defect antifluorite Li6CoO4, substitutional Cd on the Li site (Cd_Li) (site 2 of 2), substitution level 1/24 | DFT (r2SCAN) | total magnetization of the cell 11 μ_B | largest local magnetic moment (spin contribution) 2.474 μ_B
Nb2Ni9Cu in P4/mmm, Co substituting for Cu, 1 in 4 | r2SCAN+rVV10 | electronic density of states near the Fermi level (within about 0.4 eV) 0.578 states/eV per atom | spin polarisation in the vicinity of the Fermi level -21.75 % | total magnetization of the cell 3.748 μ_B | largest local magnetic moment (spin contribution) 2.180 μ_B
trigonal VPt2S6 in P-3m1, no. 164, substitutional Cr on the vanadium site (Cr_V), substitution level 1/4 | hybrid DFT (HSE06) (remark: doubtful: it includes the strain energy of another functional's geometry) | substitutional energy 0.83 eV
trigonal VPt3S8 in P-3m1, no. 164 | rVV10 | electronic density of states near the Fermi level (within about 0.4 eV) 0.307 states/eV per atom | spin polarisation in the vicinity of the Fermi level 65.94 % | largest local magnetic moment (spin contribution) 1.251 μ_B